Computed values

## Bi2 Mg3 (I-42d), temperature: 900, bands: hse06, carriers: holes, doping: 19
r²SCAN's bands fitted to HSE06's (with spin-orbit coupling) results
HSE06 band gap of the underlying bands, including spin–orbit coupling: 0.36 eV

## F3 Li3 Mg1 Ni1 O2 (I4mm)
r2SCAN results
volumetric mass density: 3.73 g cm⁻³
decomposition energy (negative if stable): 36 meV/atom
cohesive energy: 4.64 eV atom⁻¹

## K2 Mg1 Sb1 (P4/nmm)
r2SCAN results
resistivity × mean free path (ρλ): 61.0 10⁻¹⁶ Ω m²
product of bulk resistivity and mean free path along the most favourable axis: 41.8 10⁻¹⁶ Ω m²
(ρλ)_max (worst axis): 743.6 10⁻¹⁶ Ω m²
current spin polarisation (positive for majority spin): 11 %

## Ba3 Ir1 N3 (P63/m), (20-21) surface plane
r2SCAN results
surface energy per unit area: 0.58 J/m^2

## Mg2 N2 Zn1 (P3m1)
r2SCAN results
rigidity modulus: 41 GPa
Young modulus: 107 GPa

## Li1 N3 Ta2 (P63/mcm)
r2SCAN results
volumetric mass density: 11.29 g cm⁻³
decomposition energy (negative if stable): -2 meV/atom
cohesive energy: 6.66 eV atom⁻¹
density of states at the Fermi energy: 0.17 per eV per atom

## Hf1 Pd6 Sc1 (Fm-3m), (110) surface plane
r2SCAN results
work function Φ: 4.16 eV

## Cu1 O2 Pt1 (Pmna), temperature: 300, mass of: Pt, mass: 55.9
Boltzmann equation in r²SCAN+rVV10, with Pt's mass set to 55.9 results
mean phonon Γ/ω at 300 K (r2SCAN BTE, atomic mass of one species altered): 0.61 %
wave-like tunneling fraction of the lattice thermal conductivity at 300 K from the Boltzmann transport equation in r2SCAN with the mass of one element altered: 0.40 %
4-phonon to total scattering rate ratio τ_4ph⁻¹/τ_tot⁻¹ for heat-carrying modes with one element's mass rescaled (phonon BTE, r2SCAN, 300 K): 11.8 %
mean free path above which phonons carry half of the heat at 300 K (Boltzmann transport equation, r²SCAN, altered mass for one element): 144.5 nm

## N2 Y3 (R-3m)
r²SCAN+rVV10 results
volumetric mass density: 5.34 g cm⁻³
decomposition energy (negative if stable): 32 meV/atom
cohesive energy: 6.12 eV atom⁻¹
density of states at the Fermi energy: 0.39 per eV per atom

## Cd2OSe (I-42d)
r2SCAN results
volumetric mass density: 6.16 g cm⁻³
decomposition energy (negative if stable): 84 meV/atom
cohesive energy: 2.80 eV atom⁻¹

## Br1 C1 Y1 (C2/m)
r²SCAN+D4 results
volumetric mass density: 4.60 g cm⁻³
density of states at the Fermi energy: 0.24 per eV per atom

## C3 O1 Ti4 (R-3m)
r2SCAN results
ρ(300 K): 38.4 μΩ-cm

## Hf7 O16 Sr2 (R-3)
HSE06 results
κL along a at 300 K (HSE06, BTE): 5.35 W m-1 K-1
κ_lat along the b axis at 300 K from the phonon Boltzmann equation in HSE06: 5.35 W m-1 K-1
lattice part of the thermal conductivity parallel to c at 300 K (Boltzmann transport theory, HSE06 hybrid DFT): 6.30 W m-1 K-1
phonon mean free path at which the normalized cumulative κL reaches 0.5 (BTE with HSE06, T = 300 K): 41.5 nm
direction-averaged LTC in the isotopically pure limit at 300 K (phonon BTE at the HSE06 level): 5.67 W m-1 K-1
Γ_4ph/Γ_total of heat-carrying modes (300 K, BTE, HSE06): 4.3 %

## B1 F7 O1 S1 (R3m)
HSE06+D3 results
formation energy from the elements: -2.14 eV atom⁻¹

## Bi6 Ca1 S4 (R-3m)
r2SCAN results
V/N: 30.1 Å³ per atom

## Be1 Ir1 Pt6 Si1 Ti1 (I4mm)
r2SCAN results
magnetic moment per atom: 0.00 μ_B/atom

## Cd1 Hg2 S3 (C2)
HSE06 results
magnetic moment per atom: 0.00 μ_B/atom

## Tl2CaO2 (P-3m1)
r2SCAN results
calculated lowest direct bandgap: 2.23 eV

## Na1 O16 Sc1 Ti7 (Pmm2)
B3LYP, of the electrons alone, at long wavelengths results
optical birefringence: 0.688
real part of the refractive index: 1.931

## Gd7ScW12O48 (R3)
HSE06 results
calculated lowest direct bandgap: 6.19 eV
volumetric mass density: 4.42 g cm⁻³
decomposition energy (negative if stable): -18 meV/atom

## cubic perovskite SrMnO3
r2SCAN results
formation energy from the elements: -2.60 eV atom⁻¹

## Al1 As1 Cd1 Te1 (P3m1)
HSE06 results
V/N: 28.2 Å³ per atom

## Cu1 Li1 O1 (I41/acd)
r2SCAN results
ion-clamped dielectric constant: 5.27
min ω_opt(Γ): 77 1/cm
max. Gamma-point phonon frequency (incl. LO/TO splitting): 658 1/cm

## Mg2 O3 V1 (P-3m1)
r²SCAN+U results
V/N: 9.5 Å³ per atom

## O5 Si1 Sr3 (P4/ncc)
r²SCAN0 results
remark: without LO-TO splitting
ω_max(Γ): 1027 1/cm

## AlTe (R3m), carriers: electrons
PBEsol, with HSE06's band energies results
electron mobility μe along the most favorable axis, from full electron–phonon matrix elements: 180 cm2/V·s
μe ⊥ c (tetragonal, trigonal or hexagonal): 180 cm2/V·s
product of the electron mobility and the 3/2 power of the relative DOS effective mass: 210 cm2/V·s
electron momentum scattering time: 38 fs
magnitude of the Seebeck coefficient at an electron concentration of 10¹⁸ cm⁻³ in that model: 460 uV/K
n-type density-of-states effective mass from HSE06 bands: 1.14 m_0

## Cs4PrDy2BiS8 (C2/m)
r2SCAN results
volumetric mass density: 5.03 g cm⁻³
decomposition energy (negative if stable): 4 meV/atom

## Ba1 Cd2 Sb2 (I41/amd)
r2SCAN results
volumetric mass density: 5.25 g cm⁻³
cohesive energy: 2.37 eV atom⁻¹

## RbNaMgBr2Cl2 (Pmc21)
r2SCAN results
bulk elastic modulus: 24 GPa

## Cs1 O3 Ta1 (C2/m)
Boltzmann equation in the hybrid HSE06 results
coherence fraction κC/κL at 300 K (HSE06, BTE): 23.66 %
ratio of largest to smallest principal lattice thermal conductivity at 300 K from the phonon Boltzmann equation at the HSE06 level: 1.99
HSE06 Boltzmann-transport lattice thermal conductivity κl along the poorest-conducting direction at 300 K: 0.77 W m-1 K-1
HSE06-BTE average phonon linewidth normalized by frequency at 300 K: 3.07 %
directionally averaged HSE06 κL at 300 K: 1.19 W m-1 K-1

## Al1 Ca2 Ga1 Li2 N4 (P21)
r²SCAN+rVV10 results
magnetic moment per atom: 0.00 μ_B/atom

## La2MgSiO6 (R-3)
PBEsol results
magnetic moment per atom: 0.00 μ_B/atom